- H/diamond(111), neutral Si atom on C's site, 0.88 nm² cell: rev-vdW-DF2//r²SCAN+rVV10 (remark: r2SCAN+rVV10 missed its lab check) segregation energy from layer 8 to the surface layer, negative if favorable -1.65 eV, energy of the substituent in layer 2 relative to layer 8 (negative if favourable) -1.26 eV, E_seg, L8 → L3 (negative if favorable) -0.46 eV, segregation energy from layer 8 to layer 4, negative if favorable -0.09 eV
- H-covered diamond(111), neutral Al atom on C's site, 0.88 nm² cell: rev-vdW-DF2//r²SCAN+rVV10 (remark: r2SCAN+rVV10 missed its lab check) segregation energy from layer 8 to the surface layer, negative if favorable -3.29 eV, energy of the substituent in layer 2 relative to layer 8 (negative if favourable) -1.51 eV, E_seg, L8 → L3 (negative if favorable) -0.94 eV, segregation energy from layer 8 to layer 4, negative if favorable -0.10 eV, 8th-to-top-layer segregation energy including loss of the site's H as ½ H2(g), negative if favoured -1.42 eV